- WReSSe$_3$ in #156: PBE+D3(BJ) a 3.259 Å, unit cell dimension c 12.47 Å, calculated density 9.251 g/cc, average distance from each atom to its closest neighbor 2.483 Å
- Nb$_2$Ru$_3$Co$_3$ in #115: PBEsol a 3.741 Å, unit cell dimension c 7.408 Å, calculated density 10.66 g/cc, average distance from each atom to its closest neighbor 2.611 Å, shortest bond length from Nb to its first coordination sphere 2.600 Å, distance from Nb to its farthest first-shell neighbor 2.666 Å
- TiSi in #65: PBEsol a 3.631 Å, b-axis length 4.101 Å, unit cell dimension c 3.787 Å, calculated density 4.474 g/cc, average distance from each atom to its closest neighbor 2.623 Å, shortest bond length from Ti to its first coordination sphere 2.623 Å [experiment: TiSi (orthorhombic, Pnma): density 4.24 g/cm³]
- Hf3Ti2N5 in R-3m: PBE a 3.141 Å, unit cell dimension c 38.21 Å, calculated density 10.70 g/cc, average distance from each atom to its closest neighbor 2.206 Å, shortest bond length from Ti to its first coordination sphere 2.151 Å, distance from Ti to its farthest first-shell neighbor 2.205 Å